DFT results

compound; system; functional; remark; result
rearranged form of amorphous SiO2 with OH; recoil ejection of OH from the surface, kick along the outward normal to the group OH as a whole, which has 1 O-Si bond to the surface and whose O lies 0.31 Å below the highest atom, 1.45 nm² cell at 0 K, one trajectory after a recoil of 7.304 eV; r2SCAN molecular dynamics; a learned potential made the glass; "restoring force on OH at 6.19 fs 4.80 eV/Å; restoring force on OH at 13.68 fs 3.95 eV/Å; restoring force on OH at 22.63 fs 2.29 eV/Å; restoring force on OH at 36.13 fs 0.95 eV/Å; restoring force on OH at 54.13 fs 0.40 eV/Å"
aminated monoclinic HfO2(001), with 3.8 bridging NH2 and 3.8 bridging OH per nm²; recoil ejection of OH from the surface, kick along the outward normal to the group OH as a whole, which has 2 O-Hf bonds to the surface and whose O lies 1.69 Å below the highest atom, 1.06 nm² cell at 0 K, one trajectory after a recoil of 8.422 eV; r2SCAN molecular dynamics; -; "restoring force on OH at 5.57 fs 2.41 eV/Å; restoring force on OH at 11.5 fs 3.00 eV/Å; restoring force on OH at 18.05 fs 2.43 eV/Å; restoring force on OH at 24.18 fs 1.92 eV/Å; restoring force on OH at 32.19 fs 1.59 eV/Å; restoring force on OH at 41.8 fs 1.15 eV/Å"
Si0.5Ge0.5(100), with OH on each dimer's Si and H on its Ge, on alternate sides of the row; recoil ejection of OH from the surface, kick along the outward normal to the group OH as a whole, which has 1 O-Si bond to the surface and whose O lies 0.57 Å below the highest atom, 1.22 nm² cell at 0 K, one trajectory after a recoil of 5.792 eV; r2SCAN molecular dynamics; -; "restoring force on OH at 6.97 fs 3.85 eV/Å; restoring force on OH at 15.38 fs 2.87 eV/Å; restoring force on OH at 25.88 fs 1.60 eV/Å; restoring force on OH at 40.88 fs 0.83 eV/Å; restoring force on OH at 58.88 fs 0.40 eV/Å"